Computed values

When TiTaN in Pmn2₁, no. 31 is calculated with DFT (r2SCAN), the volume is 12.7 Å³ per atom.
We ran the study of a defect in HSE06 (with r²SCAN's lattice and size correction) on a Sn atom occupying a Lu lattice site (Sn_Lu) in X2-lutetium orthosilicate and found that its defect's donor level by HSE06, below the conduction-band bottom is 2.66 eV, its defect's acceptor level by HSE06, above the valence-band top is 3.57 eV and its defect's deepest level by HSE06, from the nearer band edge is 2.66 eV.
When ScTiN₂ in R3̄m, no. 166 is calculated with DFT (r2SCAN), the resistivity times mean free path is 9.9 10⁻¹⁶ Ω m², the resistivity times mean free path, along the best axis is 9.9 10⁻¹⁶ Ω m², the resistivity times mean free path, along the worst axis is 9.9 10⁻¹⁶ Ω m² and the spin polarisation of the current, negative for the minority spin is 0.00 %.
We ran the study of a defect in DD-RSH-CAM (with r²SCAN's lattice and size correction) on interstitial Sn in GeSi3 in P-4m2 and found that its defect's donor level by DD-RSH-CAM, below the conduction-band bottom is 0.10 eV and its defect's deepest level by DD-RSH-CAM, from the nearer band edge is 0.21 eV.
We ran DFT (r2SCAN) on YPt7Sb2 in I4/mmm and found that its calculated band gap is 0.00 eV.
We ran RPA, on RPBE's structures on the PtAg₂S(1 1 0) surface in Cmcm, no. 63 (sites: 1) and found that its adsorption energy of COOH in the RPA is 0.40 eV.
In experiments on Sr(N3)2 (Fddd), the density is 2.73 g/cm³. When strontium azide in Fddd, no. 70 is calculated with r²SCANh, the calculated least direct gap is 4.92 eV, the calculated band gap with spin-orbit coupling is 4.88 eV, the density is 2.74 g/cm³ and the energy above competing phases is 82 meV/atom.
We ran DFT (r2SCAN) on Y15MoO18(O2)7 in Cm and found that its density is 5.24 g/cm³, its energy above competing phases is 97 meV/atom and its cohesive energy is 6.43 eV/atom.
We ran r²SCAN+rVV10 on MgZn₂O₃ in Cmc2₁, no. 36 and found that its formation energy is -2.08 eV per atom.
When lanthanum vanadate in I4₁/a, no. 88 is calculated with hybrid DFT (HSE06), the calculated least direct gap is 4.91 eV, the density is 5.25 g/cm³ and the energy above competing phases is 41 meV/atom.
When V₂Te₂O₉ in Fdd2, no. 43 is calculated with DFT (r2SCAN), the density is 4.82 g/cm³, the energy above competing phases is -8 meV/atom and the cohesive energy is 4.85 eV/atom.
When a neutral O vacancy defect (v_O) in ZnGeTeO₆ in P4₂nm, no. 102 is calculated with DFT (r2SCAN), the change of the net moment by a vacancy is 0.00 μB.
We ran DFT (r2SCAN) on Cu2MgGeSe4 in Pmn21 and found that its net magnetic moment is 0.00 μB per atom.
When V on Bi's site in orthorhombic Bi2Se3 in Pnma is calculated with r²SCAN+rVV10, against HSE06's band edges, the defect's donor level, below the conduction-band bottom is 1.11 eV, the defect's acceptor level, above the valence-band top is 0.97 eV, the defect's deepest level, from the nearer band edge is 0.56 eV, the peak of the defect's emission is 0.72 eV and the defect's classical barrier to capture is 0.52 eV.
We ran DFT (r2SCAN) on strontium dialuminate in C2/c, no. 15 and found that its depth of the self-trapped hole's level is 2.42 eV and its hole self-trapping energy is 0.91 eV.
When Cu₃Mn₃O₈ in C2/m, no. 12 is calculated with DFT (r2SCAN), the formation energy is -1.52 eV per atom.